Computed values

interstitial H near the interface of Al2O3 on Ge(001) (0.7 Å into the amorphous Al2O3 from interface 1, the upper (001) face of Ge against Al2O3, bonded to 1 O at charge +1, bonded to 1 O at charge -1) was studied in r2SCAN meta-GGA (remark: one site in one model; includes a wider rearrangement of the stack; the H stays a proton, with its electrons on the stack's own atoms; its depth differs with its charge; the same calculation in HSE06 missed its lab check), where its +1/-1 CTL with respect to the VBM of Ge equals 0.18 eV.
Within r2SCAN meta-GGA, interstitial H near the interface of GeO2 on Ge(111) (1.2 Å into the amorphous GeO2 from interface 1, bonded to 1 O at charge +1, bonded to 1 O at charge -1) (remark: one site in one model; a metastable level in HSE06; the H stays a proton, with its electrons on the stack's own atoms; the same calculation in HSE06 missed its lab check) is found to have a 0/-1 CTL with respect to the VBM of Ge of 0.21 eV.